Simulation summary

an N vacancy with added O near the interface of Si3N4 on the polar faces of GaN (3.9 Å deep in GaN, interface 1, Ga-face (0001) GaN/Si3N4) was studied in r²SCAN (remark: one site in one model; not checked against measurements), where its energy required to remove the O atom to a free neutral atom at fixed defect charge +1 equals 8.15 eV, its binding energy relative to an isolated O atom (positive if bound) with the Fermi level at the valence band maximum of GaN equals 8.15 eV, its O binding energy relative to the gas-phase atom (positive when bound, EF midway between the VBM and CBM of GaN) equals 8.15 eV and its Eb vs. free O atom (EF = Ec of GaN, > 0 if bound) equals 7.95 eV.
H_i near the m-ZrO2(001)/a-SiO2 interface (depth of 1.5 Å in amorphous SiO2 from interface 1, 1 O neighbor(s) in charge state +1, 1 Si neighbor(s) in charge state -1) was studied in HSE (remark: one site in one model), where its net magnetic moment (spin only) in charge state -1 equals 0.00 μB, its shortest bond length of the H atom, to Si, charge state -1 equals 1.463 Å and its net atomic charge on the H atom from IAO population analysis, charge state -1 equals -0.20 e.
The reaction Se-Se + HF → Se-F + H-Se of one molecule with one Se-Se bond in non-crystalline As2Se3 (reacting bond 2.35 Å long, chosen for a low transition-state energy, attacked atom Se bonded to 1 Se and 1 As, leaving atom Se bonded to 1 Se and 1 As, angle 92° to the bond) was studied in r2SCAN+rVV10 (remark: not checked against measurements; a learned potential made the glass), where its initial-state energy (molecule next to the bond) referenced to the free gas and the bare glass equals -0.45 eV.
outward O diffusion at the Si/Ti-terminated (131) facet of C54-TiSi2 (axes a < b < c, the most weakly bound atom of an adsorbed layer of 9.5 O atoms/nm² (7 per cell), with the others left on the surface, from its most stable site 2.15 to 4.3 Å deep to that up to 2.15 Å deep) was studied in RPBE on rescaled rev-vdW-DF2 geometries (remark: not checked against measurements; a lower route may have been missed; not the effective barrier, as the route passes a lower minimum that would trap the atom), where its transition-state energy relative to the initial state, excluding zero-point energy equals 0.41 eV.
SiH3SiH2SiH2 adsorbed on the Co/Si-terminated (100) surface of CoSi at an acetylacetonate precoverage of 2.6 nm⁻² (1.56 nm² cell, acac: acetylacetonate) was studied in rev-vdW-DF2 (remark: this method missed its lab check on clean surfaces; an adsorbate has partly split; an adsorbed state may be short-lived; the clean surface was searched harder than the layer; the clean surface's cell may differ in width), where its change in adsorbate binding energy from the clean surface (positive = weakened, negative = strengthened) equals 2.26 eV.
Within r²SCAN, the complex formed by B on the Al site and Ca on the Al site in wurtzite AlN (No. 186) (ground-state configuration in each charge state) (remark: not checked against measurements) is found to have a lowest principal elastic dipole moment at charge 0 (positive sign: defect expands the lattice) of 6.2 eV, a middle principal value of the elastic dipole tensor Pij at q = 0 (positive = expands the crystal) of 6.9 eV and a P1 in the 0 charge state (elastic dipole principal values ordered P1 ≥ P2 ≥ P3, positive for dilatation of the crystal) of 20.0 eV.
Within r²SCAN, N_{i} diffusion in RuTi (No. 221) (at the highest-energy saddle point for 3D diffusion, N coordinated by 2 Ti and 4 Ru) is found to have a lower vibrational energy ħω of N perpendicular to the migration path (host atoms fixed) of 48 meV and an energy ħω of the higher of the two N modes transverse to the diffusion path (frozen lattice) of 103 meV.
Within LDA on PBEsol geometries, Ni30Al45O25 (amorphous) (rapidly cooled from the liquid state) (remark: its elements have begun to separate, so it may depend on the cell's size; a learned potential made the glass) is found to have a DOS at EF of 0.30 states/(eV atom).
A Ti atom (bonded to 4 F, and to 3 O of the surface) of intact adsorbed TiF4 on bare α-Al2O3(0001) (coverage 0.73 per nm²) was studied in PBEsol ΔSCF on r2SCAN+rVV10 geometries (remark: its lab check passed, but had no case like this; partly dissociated, with a bond stretched by over 18%; its calibration, in a metal, may not carry over; less sure, as electrons probably drifted into a level that the hole pulls down; less sure for a transition metal in a compound), where its Ti 2p3/2 core ionization energy (relative to the vacuum level of the surface with no adsorbate, calibrated using one experimental peak) equals 463.95 eV.
A Zn atom (neighbours O at 2.02, 2.03, 2.05, 2.08 and 2.12 Å; nearest metal Zn at 2.92 Å; 3.69 Å from the defect) at interstitial H (charge +1; as a hydroxyl; nearest metals In at 2.7 Å, Zn at 2.7 Å, In at 2.8 Å, In at 2.9 Å and In at 3.2 Å) in a-In-Zn-O (cation ratio In:Zn = 5:1) was studied in r²SCAN (remark: such values missed their lab check; a learned potential made the glass; includes a lasting rearrangement of the glass), where its ⁶⁷Zn NMR quadrupolar coupling parameter C_Q equals 19.7 MHz and its electric-field-gradient (EFG) asymmetry η equals 0.27.
Within PBEsol ΔSCF on r2SCAN+rVV10 geometries, a C atom (bonded to 3 H and N; one of 6 alike) of intact adsorbed HfCp(NMe2)3 on bare hexagonal La2O3(0001) surface (areal coverage of 0.83 per square nanometer) (remark: its lab check passed, but had no case like this; a little less sure, as it converged slowly) is found to have a C 1s core ionization energy (relative to the vacuum level of the surface with no adsorbate, calibrated using one experimental peak) of 290.05 eV.
gaseous Ga(NCO)3 (name: tris(isocyanato)gallium) was studied in binary-encounter-Bethe (BEB) theory on G0W0 levels//ωB97X-D3(BJ) (remark: not checked against measurements), where its total electron-impact ionization cross section at 100 eV equals 15.8 Å², its total electron-impact ionization cross section at 200 eV equals 13.7 Å², its total electron-impact ionization cross section at 500 eV equals 8.76 Å² and its total electron-impact ionization cross section at 1000 eV equals 5.54 Å².